compound & system & functional & remark & 20 eV total electron ionisation (EI) cross-section [Å²] & 30 eV total electron ionisation (EI) cross-section [Å²] & 50 eV total electron ionisation (EI) cross-section [Å²] & 70 eV total electron ionisation (EI) cross-section [Å²] & 100 eV total electron ionisation (EI) cross-section [Å²] & 200 eV total electron ionisation (EI) cross-section [Å²] \\
\hline
gaseous H2 & name: hydrogen & binary-encounter-Bethe (BEB) theory on Hartree-Fock orbitals with an ωB97M-V threshold & not checked against measurements & 0.181 & 0.570 & 0.858 & 0.908 & 0.872 & 0.669 \\
gaseous TeF6 & name: tellurium hexafluoride & binary-encounter-Bethe (BEB) theory on Hartree-Fock orbitals with an ωB97M-V threshold & not checked against measurements; its ionization threshold is unsure & 0.371 & 2.78 & 5.91 & 7.43 & 8.28 & 7.93 \\
gaseous TiF4 & name: titanium tetrafluoride & binary-encounter-Bethe (BEB) theory on Hartree-Fock orbitals with an ωB97M-V threshold & not checked against measurements; Hartree-Fock's electronic state may differ from DFT's & 0.475 & 2.47 & 4.72 & 5.80 & 6.42 & 6.15 \\